Calculated properties

[DFT-r2SCAN] bixbyite yttrium oxide, Hf(Y), charge state -1, at the Y site coordinated by 6 O at 2.25–2.33 Å (remark: such values missed their lab check): oxygen 1s initial-state chemical shift in binding energy, referenced to the perfect lattice and averaged over the 2 atoms in the lower-valued of 2 distinct sets lying 2.1 Å from the centre of the defect = -0.07 eV, initial-state O 1s core-level binding energy shift relative to the pristine crystal for an atom 2.1 Å from the defect center (higher value of 2 inequivalent site types at that distance) = 0.02 eV, O 1s binding energy shift relative to defect-free bulk in the initial-state approximation (single atom 2.2 Å from the defect centre) = 0.04 eV, O 1s binding energy shift relative to defect-free bulk in the initial-state approximation (single atom 2.3 Å from the defect centre) = -0.16 eV, O 1s binding energy shift relative to defect-free bulk in the initial-state approximation (single atom 2.8 Å from the defect centre) = -0.61 eV, O 1s binding energy shift relative to defect-free bulk in the initial-state approximation (single atom 4.0 Å from the defect centre) = -0.34 eV
[DFT-r2SCAN] monoclinic hafnium oxide, C(O)–Nb(Hf) center, charge state +3, at the O site coordinated by 3 Hf at 2.04–2.14 Å (remark: such values missed their lab check): O 1s binding energy shift relative to defect-free bulk in the initial-state approximation (single atom 1.5 Å from the defect centre) = 2.48 eV, O 1s binding energy shift relative to defect-free bulk in the initial-state approximation (single atom 1.6 Å from the defect centre) = 2.47 eV, O 1s binding energy shift relative to defect-free bulk in the initial-state approximation (single atom 2.3 Å from the defect centre) = 1.37 eV, O 1s binding energy shift relative to defect-free bulk in the initial-state approximation (single atom 2.4 Å from the defect centre) = 1.27 eV, O 1s binding energy shift relative to defect-free bulk in the initial-state approximation (single atom 2.6 Å from the defect centre) = 1.25 eV, O 1s binding energy shift relative to defect-free bulk in the initial-state approximation (single atom 2.8 Å from the defect centre) = 1.03 eV
[DFT-r2SCAN] α-alumina (R-3c, rhombohedral), F(O)–Hf(Al) center, defect charge of 0 (remark: such values missed their lab check): O 1s binding energy shift relative to defect-free bulk in the initial-state approximation (single atom 3.2 Å from the defect centre) = -0.26 eV, oxygen 1s initial-state core-level shift (CLS) in binding energy with respect to the pristine crystal, for the one atom with the lower value among 2 inequivalent types 3.4 Å from the center of the defect = -0.05 eV, initial-state O 1s core-level binding energy shift relative to the pristine crystal for an atom 3.4 Å from the defect center (higher value of 2 inequivalent site types at that distance) = 0.12 eV, O 1s binding energy shift relative to defect-free bulk in the initial-state approximation (single atom 3.5 Å from the defect centre) = 0.23 eV
[DFT-r2SCAN] baddeleyite (zirconia), Au(Zr), defect charge of +1 (remark: such values missed their lab check): O 1s binding energy shift relative to defect-free bulk in the initial-state approximation (single atom 2.9 Å from the defect centre) = -0.46 eV, O 1s binding energy shift relative to defect-free bulk in the initial-state approximation (single atom 3.5 Å from the defect centre) = 0.20 eV, O 1s binding energy shift relative to defect-free bulk in the initial-state approximation (single atom 3.7 Å from the defect centre) = 0.23 eV, O 1s binding energy shift relative to defect-free bulk in the initial-state approximation (single atom 4.3 Å from the defect centre) = 0.33 eV